Computed values

| Compound | Space group | Theory | Result |
|---|---|---|---|
| VWSe2S2 | P-6m2 | r²SCAN+rVV10 shifted to the HSE06 gap | n(0) 3.57; electronic contribution to the dielectric constant 12.8; refractive index at 589 nm 4.07; Δn (long-wavelength limit) 0.843; birefringence (λ = 589 nm) 0.937; E$_{onset}$ (direct absorption, α = 1/μm) 1.27 eV |
| AcI$_{2}$Cl | Cmcm, orthorhombic | r²SCAN+rVV10 shifted to the HSE06 gap | n(0) 2.03; electronic contribution to the dielectric constant 4.13; refractive index at 589 nm 2.09; Δn (long-wavelength limit) 0.122; birefringence (λ = 589 nm) 0.141; Abbe number 24 |